Calculated properties

We ran PBE0-D3(BJ)/SMD//B3LYP-D4 on the aqueous cleavage of the In-O bond of InF2(H2O)-OIn(OH)2(H2O) (a cluster model of In2O3) by F⁻ (3 further explicit waters, etchant at 1 mol/L, an alternative to the lowest path found, a path on which the metal first binds the new group) (remark: this method missed its lab check; the metal has fewer neighbors than in many solids, so may react far more easily than its film; the metal may hold too few waters; ωB97M-V's barriers on metals are below measured ones; forms with a further bridge, which can be much lower, were left out) and found that its Gibbs free energy barrier at 25 °C (largest rise from the reactants or any preceding minimum) is 61.2 kJ/mol.

When H3O⁺-mediated hydrolysis of the Ge-H bond of the GeH2(SiH3)-H cluster (model for SiGe) in water (3 further explicit waters, etchant at 1 mol/L, direct path with no adduct) is calculated with ωB97M-V/C-PCM//B3LYP-D4 (remark: this method missed its lab check; ωB97M-V's barriers for Ge and SiGe are far above those from measured etch rates), the Gibbs free energy barrier at 25 °C (largest rise from the reactants or any preceding minimum) is 148.7 kJ/mol and the log10 of the Eyring rate constant per bond (s⁻¹) at 25 °C and 1 M etchant is -13.3.

We ran LC-ωPBE-D3(BJ)/SMD//B3LYP-D4 on Si–O bond cleavage in Si(OH)F2-OSiH3 (a cluster model of SiO2) by HF in aqueous solution (2 further explicit waters, etchant at 1 mol/L, associative path) (remark: this method missed its lab check) and found that its Gibbs free energy barrier at 25 °C (largest rise from the reactants or any preceding minimum) is 41.3 kJ/mol and its log10 of the Eyring rate constant per bond (s⁻¹) at 25 °C and 1 M etchant is 5.6.

When Si–Si oxidation in SiF3–Si(OH)3 (Si cluster model) by CH3COOOH(aq) (3 further explicit waters, etchant at 1 mol/L, multistep oxidation) is calculated with ωB97M-V/SMD//B3LYP-D4 (remark: this method missed its lab check), the Gibbs free energy barrier at 25 °C (largest rise from the reactants or any preceding minimum) is 35.2 kJ/mol, the log10 of the Eyring rate constant per bond (s⁻¹) at 25 °C and 1 M etchant is 6.6 and the log k2 (Eyring, per bond, k2 in M⁻¹ s⁻¹, 25 °C, infinite dilution) is 6.6.

We ran ωB97M-V/C-PCM//B3LYP-D4 on the aqueous cleavage of the Si-O bond of Si(OH)3-OGe(OH)3 (a cluster model of SiGe's oxide) by H3PO4 with H3O⁺ (3 further explicit waters, etchant at 1 mol/L, its parts already together, a second alternative to the lowest path found, associative path) (remark: this method missed its lab check) and found that its Gibbs free energy barrier at 25 °C (largest rise from the reactants or any preceding minimum) is 77.1 kJ/mol.

When the aqueous cleavage of the Si-Ge bond of SiH2(OH)-GeH3 (a cluster model of SiGe) by OH⁻ with N(CH3)4⁺ (3 further explicit waters, etchant at 1 mol/L, its parts already together, associative path) is calculated with ωB97M-V/SMD//B3LYP-D4 (remark: this method missed its lab check; ωB97M-V's barriers for Ge and SiGe are far above those from measured etch rates), the Gibbs free energy barrier at 25 °C (largest rise from the reactants or any preceding minimum) is 50.5 kJ/mol and the log10(k_Eyring/s⁻¹) per bond at 25 °C with 1 mol/L pre-associated etchant is 3.9.

When Ge–O bond cleavage in Ge(OH)-OGeOH (a cluster model of GeO) by HCl in aqueous solution (3 further explicit waters, etchant at 1 mol/L, its parts already together, a second alternative to the lowest path found, associative path) is calculated with r2SCAN-D4/SMD//B3LYP-D4 (remark: this method missed its lab check; rough, as a constrained structure stands in for a saddle), the Gibbs free energy barrier at 25 °C (largest rise from the reactants or any preceding minimum) is 38.7 kJ/mol.

We ran DLPNO-CCSD(T)/CBS//B3LYP-D4 plus ωB97M-V/SMD solvation on the breaking of the Si-O bond in a cluster model of SiO2, Si(OSiH3)F2-OSiH3, on reaction with HF2⁻ in the aqueous phase (2 further explicit waters, etchant at 1 mol/L, associative path) (remark: this method missed its lab check) and found that its Gibbs free energy barrier at 25 °C (largest rise from the reactants or any preceding minimum) is 41.4 kJ/mol and its log10 of the Eyring rate constant per bond (s⁻¹) at 25 °C and 1 M etchant is 5.5.

We ran ωB97M-V/SMD//B3LYP-D4 on the aqueous cleavage of the Sn-O bond of Sn(OH)F2-OSn(OH)3 (a cluster model of SnO2) by HF (3 further explicit waters, etchant at 1 mol/L, an alternative to the lowest path found, a path on which the metal first binds the new group) (remark: this method missed its lab check; the metal has fewer neighbors than in many solids, so may react far more easily than its film; the metal may hold too few waters; ωB97M-V's barriers on metals are below measured ones; forms with a further bridge, which can be much lower, were left out) and found that its Gibbs free energy barrier at 25 °C (largest rise from the reactants or any preceding minimum) is 63.4 kJ/mol.

We ran LC-ωPBE-D3(BJ)/SMD//B3LYP-D4 on the aqueous cleavage of the In-As bond of In(OH)2(H2O)-AsH2 (a cluster model of InAs) by HF (2 further explicit waters, etchant at 1 mol/L, a path on which the metal first binds the new group) (remark: this method missed its lab check; the metal has fewer neighbors than in many solids, so may react far more easily than its film; the metal may hold too few waters; ωB97M-V's barriers on metals are below measured ones) and found that its Gibbs free energy barrier at 25 °C (largest rise from the reactants or any preceding minimum) is 84.1 kJ/mol and its log10 of the Eyring rate constant per bond (s⁻¹) at 25 °C and 1 M etchant is -1.9.

We ran ωB97M-V/SMD//B3LYP-D4 on the aqueous oxidation of the Ge-Si bond of GeH2(OH)-SiH3 (a cluster model of SiGe) by H2SO5 (3 further explicit waters, etchant at 1 mol/L, its parts already together, multistep oxidation) (remark: this method missed its lab check; ωB97M-V's barriers for Ge and SiGe are far above those from measured etch rates) and found that its Gibbs free energy barrier at 25 °C (largest rise from the reactants or any preceding minimum) is 82.9 kJ/mol and its log10(k_Eyring/s⁻¹) per bond at 25 °C with 1 mol/L pre-associated etchant is -1.7.

When scission of the Hf–O linkage in Hf(OH)3–OZr(OH)3 (cluster representing doped or mixed HfO2) by HF in the presence of H3O⁺ in water (3 further explicit waters, etchant at 1 mol/L, its parts already together, a path on which the metal first binds the new group) is calculated with ωB97M-V/SMD//B3LYP-D4 (remark: this method missed its lab check; the metal has fewer neighbors than in many solids, so may react far more easily than its film; the metal may hold too few waters; ωB97M-V's barriers on metals are below measured ones; forms with a further bridge, which can be much lower, were left out), the Gibbs free energy barrier at 25 °C (largest rise from the reactants or any preceding minimum) is 55.7 kJ/mol and the log10(k_Eyring/s⁻¹) per bond at 25 °C with 1 mol/L pre-associated etchant is 3.0.

We ran ωB97M-V/SMD//B3LYP-D4 on the aqueous etch step in which HF breaks the Si-O bond of the Ga-silicate cluster SiF3-OGa(OH)2(H2O) (3 further explicit waters, etchant at 1 mol/L, associative path) (remark: this method missed its lab check; the metal has fewer neighbors than in many solids, so may react far more easily than its film; the metal may hold too few waters; forms with a further bridge, which can be much lower, were left out) and found that its Gibbs free energy barrier at 25 °C (largest rise from the reactants or any preceding minimum) is 34.3 kJ/mol and its log10 of the Eyring rate constant per bond (s⁻¹) at 25 °C and 1 M etchant is 6.8.

When aqueous-phase Si–N bond breaking by HF in silicon nitride modeled by the Si(NH2)2(OH)-NHSiH3 cluster (2 further explicit waters, etchant at 1 mol/L, associative path) is calculated with ωB97M-V/SMD//B3LYP-D4 (remark: this method missed its lab check; probably overstates the barrier, as another protonated group would leave first; a deeper minimum may come first, from which it would be higher; ωB97M-V's Si-N barriers are far below those from measured etch rates), the Gibbs free energy barrier at 25 °C (largest rise from the reactants or any preceding minimum) is 49.7 kJ/mol and the log10 of the Eyring rate constant per bond (s⁻¹) at 25 °C and 1 M etchant is 4.1.

When the Si etch reaction in which HF2⁻(aq) accompanied by NH4⁺(aq) cleaves the Si-Si bond of the model cluster SiH(SiH3)(OH)-SiH3 (3 further explicit waters, etchant at 1 mol/L, its parts already together, associative path) is calculated with LC-ωPBE-D3(BJ)/SMD//B3LYP-D4 (remark: this method missed its lab check), the Gibbs free energy barrier at 25 °C (largest rise from the reactants or any preceding minimum) is 97.2 kJ/mol and the log10(k_Eyring/s⁻¹) per bond at 25 °C with 1 mol/L pre-associated etchant is -4.2.

We ran ωB97M-V/SMD//B3LYP-D4 on H2O2-mediated Zr–O bond scission in the ZrO2 model cluster Zr(OH)2F-OZr(OH)3 in water without cleavage of the etchant's O–O bond (3 further explicit waters, etchant at 1 mol/L, a path on which the metal first binds the new group) (remark: this method missed its lab check; the metal has fewer neighbors than in many solids, so may react far more easily than its film; the metal may hold too few waters; ωB97M-V's barriers on metals are below measured ones; forms with a further bridge, which can be much lower, were left out) and found that its Gibbs free energy barrier at 25 °C (largest rise from the reactants or any preceding minimum) is 57.2 kJ/mol and its log10 of the Eyring rate constant per bond (s⁻¹) at 25 °C and 1 M etchant is 2.8.

We ran LC-ωPBE-D3(BJ)/SMD//B3LYP-D4 on wet-etch cleavage of the Si–As linkage in SiH2(OH)–AsH2 by NH2O⁻ in aqueous solution, a cluster model for arsenic-doped silicon (3 further explicit waters, etchant at 1 mol/L, associative path) (remark: this method missed its lab check) and found that its Gibbs free energy barrier at 25 °C (largest rise from the reactants or any preceding minimum) is 34.0 kJ/mol and its log10 of the Eyring rate constant per bond (s⁻¹) at 25 °C and 1 M etchant is 6.8.

When NH3-assisted hydrolysis of the Si–Ge bond in the SiGe cluster model SiH3-GeH3 in aqueous solution (3 further explicit waters, etchant at 1 mol/L, direct path with no adduct) is calculated with r2SCAN-D4/SMD//B3LYP-D4 (remark: this method missed its lab check; ωB97M-V's barriers for Ge and SiGe are far above those from measured etch rates), the Gibbs free energy barrier at 25 °C (largest rise from the reactants or any preceding minimum) is 64.2 kJ/mol and the log10 of the Eyring rate constant per bond (s⁻¹) at 25 °C and 1 M etchant is 1.5.

We ran LC-ωPBE-D3(BJ)/SMD//B3LYP-D4 on H2O2-mediated Y–O bond scission in the Y2O3 model cluster YF2(H2O)-OY(OH)2(H2O) in water without cleavage of the etchant's O–O bond (3 further explicit waters, etchant at 1 mol/L, a second alternative to the lowest path found, a path on which the metal first binds the new group) (remark: this method missed its lab check; the metal has fewer neighbors than in many solids, so may react far more easily than its film; the metal may hold too few waters; ωB97M-V's barriers on metals are below measured ones; forms with a further bridge, which can be much lower, were left out) and found that its Gibbs free energy barrier at 25 °C (largest rise from the reactants or any preceding minimum) is 42.0 kJ/mol.

When the Si(OH)3-OSi(CH3)3 cluster (model of a silylated oxide or low-k film) undergoing Si-O bond scission by water in aqueous solution (3 further explicit waters, in pure water, associative path) is calculated with LC-ωPBE-D3(BJ)/SMD//B3LYP-D4 (remark: this method missed its lab check), the Gibbs free energy barrier at 25 °C (largest rise from the reactants or any preceding minimum) is 98.4 kJ/mol and the common logarithm of the transition-state theory (TST) rate per bond per second in pure water at 25 °C is -4.4.

When the aqueous reaction in which ethaneperoxoic acid oxidizes SiH2(OH)-H at its Si–H bond (3 further explicit waters, etchant at 1 mol/L, multistep oxidation) is calculated with ωB97M-V/C-PCM//B3LYP-D4 (remark: this method missed its lab check), the Gibbs free energy barrier at 25 °C (largest rise from the reactants or any preceding minimum) is 104.7 kJ/mol and the log10 of the Eyring rate constant per bond (s⁻¹) at 25 °C and 1 M etchant is -5.5.

When the hydrolytic cleavage of the Si-C bond in aqueous Si(OSiH3)2(OH)-CH3 (a cluster representing a low-k OSG dielectric) (3 further explicit waters, in pure water, an alternative to the lowest path found, dissociative path) is calculated with PBE0-D3(BJ)/SMD//B3LYP-D4 (remark: this method missed its lab check; rough, as a constrained structure stands in for a saddle), the Gibbs free energy barrier at 25 °C (largest rise from the reactants or any preceding minimum) is 200.1 kJ/mol.

We ran PBE0-D3(BJ)/SMD//B3LYP-D4 on OH⁻(aq) with N(CH3)4⁺(aq) cleaving the Si-Si bond of Si(OH)-Si at a corner of a ten-atom silicon cluster capped with H modelling a (111) surface (3 further explicit waters, etchant at 1 mol/L, its parts already together, direct path with no adduct) (remark: this method missed its lab check; a lower path may exist) and found that its Gibbs free energy barrier at 25 °C (largest rise from the reactants or any preceding minimum) is 72.3 kJ/mol and its log10(k_Eyring/s⁻¹) per bond at 25 °C with 1 mol/L pre-associated etchant is 0.1.

We ran r2SCAN-D4/SMD//B3LYP-D4 on the aqueous oxidation of the Si-H bond of Si-H at a corner of a ten-atom cage cut from silicon and capped with H, as on a (111) face (a cluster model of silicon) by H2O2 with NH3 (3 further explicit waters, etchant at 1 mol/L, its parts already together, multistep oxidation) (remark: this method missed its lab check) and found that its Gibbs free energy barrier at 25 °C (largest rise from the reactants or any preceding minimum) is 66.7 kJ/mol and its log10(k_Eyring/s⁻¹) per bond at 25 °C with 1 mol/L pre-associated etchant is 1.1.

We ran LC-ωPBE-D3(BJ)/SMD//B3LYP-D4 on the aqueous cleavage of the Si-Si bond of SiH-Si at a corner of a ten-atom cage cut from silicon and capped with H, as on a (111) face (a cluster model of silicon) by OH⁻ with N(CH3)4⁺ (3 further explicit waters, etchant at 1 mol/L, its parts already together, associative path) (remark: this method missed its lab check) and found that its Gibbs free energy barrier at 25 °C (largest rise from the reactants or any preceding minimum) is 64.2 kJ/mol and its log10(k_Eyring/s⁻¹) per bond at 25 °C with 1 mol/L pre-associated etchant is 1.5.

When the aqueous-phase oxidation of SiH2(GeH3)-GeH3 (a cluster representing SiGe) at the Si-Ge bond by the HO2⁻ ion (no further explicit waters, etchant at 1 mol/L, multistep oxidation) is calculated with ωB97M-V/SMD//B3LYP-D4 (remark: this method missed its lab check; another path, with a much lower barrier, may be taken instead; with so few waters the barrier may be far off; ωB97M-V's barriers for Ge and SiGe are far above those from measured etch rates), the Gibbs free energy barrier at 25 °C (largest rise from the reactants or any preceding minimum) is 34.0 kJ/mol and the log10 of the Eyring rate constant per bond (s⁻¹) at 25 °C and 1 M etchant is 6.8.

When H3PO4-assisted hydrolysis of the Ge–Si bond in the SiGe cluster model GeH2(OH)-SiH3 in aqueous solution (3 further explicit waters, etchant at 1 mol/L, direct path with no adduct) is calculated with r2SCAN-D4/SMD//B3LYP-D4 (remark: this method missed its lab check; ωB97M-V's barriers for Ge and SiGe are far above those from measured etch rates), the Gibbs free energy barrier at 25 °C (largest rise from the reactants or any preceding minimum) is 160.0 kJ/mol and the log10 of the Eyring rate constant per bond (s⁻¹) at 25 °C and 1 M etchant is -15.2.

We ran r2SCAN-D4/SMD//B3LYP-D4 on Zr-O bond scission in ZrF3-OSi(OH)3 (Zr silicate cluster model) by aqueous HF in the presence of H3O⁺ (3 further explicit waters, etchant at 1 mol/L, its parts already together, an alternative to the lowest path found, a path on which the metal first binds the new group) (remark: this method missed its lab check; the metal has fewer neighbors than in many solids, so may react far more easily than its film; the metal may hold too few waters; ωB97M-V's barriers on metals are below measured ones; forms with a further bridge, which can be much lower, were left out) and found that its Gibbs free energy barrier at 25 °C (largest rise from the reactants or any preceding minimum) is 35.2 kJ/mol.

When Si–N bond cleavage by aqueous OH⁻ in the silicon nitride cluster model Si(OH)3-NHSiH3 (1 further explicit water, etchant at 1 mol/L, associative path) is calculated with DLPNO-CCSD(T)/CBS//B3LYP-D4 plus ωB97M-V/SMD solvation (remark: this method missed its lab check; with so few waters the barrier may be far off; ωB97M-V's Si-N barriers are far below those from measured etch rates), the Gibbs free energy barrier at 25 °C (largest rise from the reactants or any preceding minimum) is 54.6 kJ/mol and the log10 of the Eyring rate constant per bond (s⁻¹) at 25 °C and 1 M etchant is 3.2.

We ran r2SCAN-D4/SMD//B3LYP-D4 on the aqueous oxidation of the Si-B bond of Si(OH)3-BH3⁻ (a cluster model of boron-doped silicon) by H2O2 (3 further explicit waters, etchant at 1 mol/L, an alternative to the lowest path found, multistep oxidation) (remark: this method missed its lab check) and found that its Gibbs free energy barrier at 25 °C (largest rise from the reactants or any preceding minimum) is 99.6 kJ/mol.

We ran r2SCAN-D4/SMD//B3LYP-D4 on the aqueous cleavage of the Ge-O bond of GeH3-OH by acid hydrolysis with H3O⁺ (3 further explicit waters, etchant at 1 mol/L, associative path) (remark: this method missed its lab check) and found that its Gibbs free energy barrier at 25 °C (largest rise from the reactants or any preceding minimum) is 29.4 kJ/mol and its log10 of the Eyring rate constant per bond (s⁻¹) at 25 °C and 1 M etchant is 7.6.

We ran ωB97M-V/C-PCM//B3LYP-D4 on aqueous-phase Si–N bond breaking by H3PO4 in silicon nitride modeled by the Si(NH2)3-NH2 cluster (2 further explicit waters, etchant at 1 mol/L, an alternative to the lowest path found, associative path) (remark: this method missed its lab check; ωB97M-V's Si-N barriers are far below those from measured etch rates) and found that its Gibbs free energy barrier at 25 °C (largest rise from the reactants or any preceding minimum) is 64.8 kJ/mol.